First-principles data

[rev-vdW-DF2] MoSeTe in P-3m1, No. 164, +1.5% biaxial strain parallel to (0001): lattice constant a = 3.472 Å, lattice constant c = 13.52 Å, density = 7.120 g/cm³, mean distance to the nearest neighbour = 2.618 Å, shortest distance from Mo to its first shell of neighbours = 2.563 Å, longest distance from Mo to its first shell of neighbours = 2.729 Å
[PBE+U] Na3NiP2O8 in C2/c, No. 15: lattice constant a = 9.279 Å, lattice constant b = 5.175 Å, lattice constant c = 13.85 Å, β of the conventional cell = 91.90 °
[GGA-PBEsol] Mg2Zn3O5 in R3m, No. 160: lattice constant a = 3.232 Å, lattice constant c = 39.31 Å, density = 4.549 g/cm³, mean distance to the nearest neighbour = 1.970 Å
[GGA-PBE] BaSrTi2O6 in P4/mmm, No. 123, 6 GPa: lattice constant a = 5.578 Å, lattice constant c = 3.938 Å, density = 5.646 g/cm³, mean distance to the nearest neighbour = 2.132 Å, shortest distance from Ti to its first shell of neighbours = 1.969 Å, longest distance from Ti to its first shell of neighbours = 1.972 Å
[r²SCAN] Ti5Se4 in I4/m, No. 87: lattice constant a = 9.680 Å, lattice constant c = 3.496 Å, density = 5.628 g/cm³, mean distance to the nearest neighbour = 2.600 Å, shortest distance from Ti to its first shell of neighbours = 2.589 Å, longest distance from Ti to its first shell of neighbours = 2.847 Å
[GGA-PBE] Sb2SSeTe, sheet: lattice constant a = 4.098 Å, mean distance to the nearest neighbour = 2.878 Å, height between the outermost atoms = 6.886 Å, shortest distance from Te to its first shell of neighbours = 2.981 Å, longest distance from Te to its first shell of neighbours = 2.981 Å
[GGA-PBE] RuCuAl4 in P4/nmm, No. 129, +1% biaxial strain parallel to (001): lattice constant a = 4.176 Å, lattice constant c = 11.52 Å, density = 4.504 g/cm³, mean distance to the nearest neighbour = 2.529 Å, shortest distance from Cu to its first shell of neighbours = 2.516 Å, longest distance from Cu to its first shell of neighbours = 2.559 Å
[GGA-PBEsol] K2Si4O9 in P-1, No. 2, -1.6% uniaxial strain parallel to [100]: lattice constant a = 4.888 Å, lattice constant b = 8.437 Å, lattice constant c = 12.25 Å, density = 2.338 g/cm³, mean distance to the nearest neighbour = 1.748 Å, shortest distance from K to its first shell of neighbours = 2.643 Å [observed: unstrained K2Si4O9 (phase not stated): density 2.335 g/cm³]
[GGA-PBE] Ca11Zn4Fe2As12 in C2/m: lattice constant a = 29.47 Å, lattice constant b = 4.247 Å, lattice constant c = 11.32 Å, β of the conventional cell = 109.4 °
[GGA-PBEsol] BaTi2SnO6 in Fm-3m, No. 225: lattice constant a = 7.873 Å, density = 6.095 g/cm³, mean distance to the nearest neighbour = 2.131 Å
[GGA-PBE] Al3NP2 in P3m1, No. 156, -1.5% biaxial strain parallel to (0001): lattice constant a = 3.580 Å, lattice constant c = 9.081 Å, density = 2.585 g/cm³, mean distance to the nearest neighbour = 2.132 Å, shortest distance from P to its first shell of neighbours = 2.280 Å, longest distance from P to its first shell of neighbours = 2.358 Å
[r²SCAN] CuScF4 in R-3m, No. 166: lattice constant a = 3.690 Å, lattice constant c = 17.84 Å, density = 4.370 g/cm³, mean distance to the nearest neighbour = 2.128 Å